- cubic diamond (C), Mg substitutional adjacent to a N substitutional, charge +1, spin 1, about C3v symmetry, nucleus: C with 4 C at 1.53 to 1.54 Å, 3.7 Å from the atom with the most spin, mean of 6 alike: DD-PBE0 on HSE06 geometries ¹³C isotropic hyperfine parameter a_iso 2.55 MHz, axial component b of the carbon-13 hyperfine tensor (A∥ = a + 2b) 0.81 MHz, site spin magnetisation (Voronoi-cell integration) 0.010 electrons
- 4H-CSi, Mg on the Si site adjacent to vanadium on the Si site, 4H polytype, charge +1, spin 1, on the hexagonal site of Si and the quasi-cubic site of Si, about Cs symmetry, nucleus: C with 4 Si at 1.88 to 1.90 Å, 2.9 Å from the atom with the most spin, mean of 2 alike: r2SCAN on HSE06 geometries (remark: in a test radical the isotropic part was over 25% off the all-electron value) ¹³C isotropic hyperfine parameter a_iso 6.67 MHz, axial component b of the carbon-13 hyperfine tensor (A∥ = a + 2b) 3.27 MHz